When MgPb2ZnS4 in I-4 (at 4 GPa) is calculated with r²SCAN, the calculated band gap is 1.48 eV. When cadmium rhodium telluride (CdRhTe) in F-43m is calculated with WC, the calculated band gap is 0.00 eV. When CH5NS2 in Pc (at 4 GPa) is calculated with HSE06+D3, the calculated band gap is 2.18 eV. When nickel antimonide (Ni3Sb2) in Ibam (+1% biaxial strain in the (001) plane) is calculated with HSE06, the calculated band gap is 0.00 eV. When Cd6Se5S in P-62m is calculated with HSE06, the calculated band gap is 0.85 eV. We ran HSE06+D3(BJ) on NbS2 (niobium disulphide) in P63/mmc (-1% uniaxial strain along [11-20]) and found that its calculated band gap is 0.00 eV. In experiments on unstrained NbS2 (2H, P63/mmc), the band gap is 0 eV (a metal, no gap). When BiNbO4 (bismuth niobate) in C2/c (-1.5% biaxial strain in the (010) plane) is calculated with HSE06, the calculated band gap is 3.70 eV. As measured, unstrained BiNbO4 (phase not stated) has a band gap of 2.6 eV. We ran HSE06 on TiSiO4 (titanium orthosilicate) in Pmmm and found that its calculated band gap is 2.91 eV. When Ag4In3Sn3 intermetallic in P2/c is calculated with HSE06, the calculated band gap is 0.00 eV. When C2H16B9N in P21 is calculated with r²SCAN-L, the calculated band gap is 3.58 eV. We ran HSE06 on strontium iridium bismuth oxide (Sr2IrBiO6) in P-1 (remark: not the ground state; doubtful) and found that its calculated band gap is 0.87 eV. When monoclinic CaGe2O5 (at 16 GPa) is calculated with HSE06, the calculated band gap is 5.52 eV. When tantalum vanadium carbide (TaV5C4) in P4/m is calculated with HSE06, the calculated band gap is 0.00 eV. We ran GGA-PBEsol on SrGeBr6 in R-3m and found that its calculated band gap is 0.46 eV. We ran LDA on wurtzite GaAs in P63mc (-3% biaxial strain in the (11-20) plane) and found that its calculated band gap is 0.42 eV. Measurements on unstrained GaAs (phase not stated) find a band gap of 1.42 eV (298 K, direct, intrinsic). We ran r²SCAN on iron chromium telluride (FeCr2Te4) in C2/m and found that its calculated band gap is 0.00 eV.